vdW-DF2 run on MgAuP (space group P63/mmc), at 4 GPa finished: density of states within about 0.2 eV of the Fermi level = 0.265 states/eV per atom
r2SCAN meta-GGA run on IrGe (space group P63/mmc) finished: density = 13.60 g/cm³, mean distance to the nearest neighbour = 2.533 Å, lattice constant a = 3.687 Å, lattice constant c = 5.491 Å, shortest distance from Ir to another atom = 2.533 Å
r2SCAN meta-GGA run on W4Ir2PtAg (space group Pmm2), +1% (001) biaxial strain finished: lattice constant a = 2.791 Å, lattice constant b = 4.533 Å, lattice constant c = 9.780 Å, density = 19.09 g/cm³, mean distance to the nearest neighbour = 2.773 Å, shortest distance from Ir to its first shell of neighbours = 2.753 Å
PET-OMat-S (machine-learned potential) run on V5W2 (space group I4/mmm) finished: bulk modulus = 202 GPa
BLYP run on Ba2SrAlO (space group P4/mmm), fixed Ba2SrInO cell finished: density of states within about 0.2 eV of the Fermi level = 0.769 states/eV per atom
DFT (PBEsol) run on V2CrMo (space group P4/mmm), fixed V2CrMn cell finished: bulk modulus = 361 GPa
TPSS run on MoWGe4 (space group Cmmm) finished: density of states within about 0.2 eV of the Fermi level = 0.227 states/eV per atom
DFT (PBEsol) run on Cu8Sn3 (space group C2/m), fixed Ag8Sn3 cell finished: density of states within about 0.4 eV of the Fermi level = 0.327 states/eV per atom
HSE06 hybrid DFT run on IrGe4 (space group P3121), -3% biaxial strain in the (0001) plane finished: volume = 16.7 Å³ per atom
MACE-MPA-0 (machine-learned potential) run on Ge5Si3 (space group P-4m2) finished: volume = 22.1 Å³ per atom
rev-vdW-DF2 run on WVSSe3 (space group P3m1) finished: density of states within about 0.2 eV of the Fermi level = 0.544 states/eV per atom
rev-vdW-DF2 run on TiMoS2Te2 (space group P-6m2), +0.75% biaxial strain in the (0001) plane finished: volume = 21.8 Å³ per atom